DFT (PBEsol) gives a random distribution of Mn on the Mo sublattice of Mo (Im-3m, #229) (c = 12.0/100 per lattice site, FM starting guess) (remark: from only two cells) an average local moment magnitude of 0.27 μ_B and a maximum absolute atomic magnetic moment of 2.22 μ_B.